Computed values

| crystal | system | method | result |
|---|---|---|---|
| the gas-phase abstraction Ru(C6H6)(chd) + H → Ru(cyclo[CH2CHCHCHCHCH])(C6H6) + H2 | chd: 1,3-cyclohexadiene | ωB97X-D3(BJ) | C–H bond distance (reacting bond, first reactant) 1.10 Å; Mayer bond order in reactant 1 of the C–H bond involved in the reaction 0.94; atomic charge of Ru in the first reactant from Hirshfeld population analysis 0.32 e; Hirshfeld charge q(C) at the first reactant's reaction site -0.08 e |
| gaseous CHI3⁻ | doublet, anion of: triiodomethane | ωB97X-D3(BJ) | r(C-H) 1.086 Å; shortest distance from the central carbon atom to a ligand iodine atom 2.113 Å; maximum C–I distance (central atom to ligand) 2.718 Å; smallest H–C–I bond angle 96 deg; largest H–C–I bond angle 108 deg; θ_min(I–C–I) 113 deg |